Calculated properties

Crystal  Symmetry  Theory  Isotropic Eliashberg Tc (r2SCAN) [K]  measured
Al4CuLaSi2  P4/mmm  isotropic Eliashberg theory in r2SCAN  1.9  -
RaSr4  I4/m  isotropic Eliashberg theory in r2SCAN  0.0  -
GaPd2Si  Fm-3m  isotropic Eliashberg theory in r2SCAN  5.1  -
Be2CuCo  P4/mmm  isotropic Eliashberg theory in r2SCAN  0.0  -
L12 Al3Y  -  isotropic Eliashberg theory in r2SCAN  0.0  -
LaRhIn  P-62m  isotropic Eliashberg theory in r2SCAN  3.4  -
ZrGe2  Cmcm  isotropic Eliashberg theory in r2SCAN  0.0  superconducting temperature 0.3 K (oC12 (ZrSi2))
PtZnGe  R-3m  isotropic Eliashberg theory in r2SCAN  0.6  -
In2Ru2LaB  P4/mmm  isotropic Eliashberg theory in r2SCAN  0.0  -
Li2Pd3H3  I4/mmm  isotropic Eliashberg theory in r2SCAN  2.9  -
Tc2ReTi  Fm-3m  isotropic Eliashberg theory in r2SCAN  7.6  -